Calculated properties

Task: estimate the result of a mean-field microkinetic model on rev-vdW-DF2 (worse than guessing on published processes) for thermal ALD of Mo on Mo(321) from Mo(PhEt)2, then N2H4 (doses: 10 Pa for 2 s then 100 Pa for 10 s, with 5 s purges, PhEt: ethylbenzene) (remark: this model missed its lab check; every site acts as a step edge in the model; the precursor already loosens a ligand as it lands; the model has no sink for the precursor's carbon, so any that stays limits growth; saturation is unsure, as dense layers rebuild the surface; no growth of Mo, with solid C favoured; that may be false, as this functional puts deposition too far uphill).
Answer: net Mo GPC at 300 °C 0.00 atoms/nm²

Q: What does a mean-field microkinetic model on RPBE//rev-vdW-DF2 (worse than guessing on published processes) give for MoCl$_4$/SiH$_4$ thermal ALD of Mo$_5$Si$_3$ (MoCl$_4$ dosed first) on Si-terminated Mo$_5$Si$_3$(110) (doses: 10 Pa for 2 s then 100 Pa for 10 s, with 5 s purges) (remark: this model missed its lab check; some by-products' volatility is assumed; no growth of Mo5Si3; that may be false, as this functional puts deposition too far uphill)?
A: The net Mo GPC at 100 °C is 0.00 atoms/nm², the net Si GPC at 100 °C is 0.00 atoms/nm², the net Mo GPC at 200 °C is 0.00 atoms/nm² and the net Si GPC at 200 °C is 0.00 atoms/nm².

Q: What does a mean-field microkinetic model on rev-vdW-DF2 (worse than guessing on published processes) give for thermal ALD of MoSi2 on Si-terminated hexagonal MoSi2(10-11) from Mo((CH3)3CN)2(N(CH3)2)2, then SiH4 (doses: 10 Pa for 2 s then 100 Pa for 10 s, with 5 s purges) (remark: this model missed its lab check; growth from the precursor alone may be false; the model has no sink for the precursor's carbon, so any that stays limits growth; saturation is unsure, as dense layers rebuild the surface; no growth of MoSi2, with solid Si3N4 favoured; that may be false, as this functional puts deposition too far uphill; not yet steady)?
A: The net Mo GPC at 100 °C is 0.011 atoms/nm², the net Si GPC at 100 °C is 0.00 atoms/nm², the net Mo GPC at 200 °C is 0.12 atoms/nm² and the net Si GPC at 200 °C is 0.24 atoms/nm².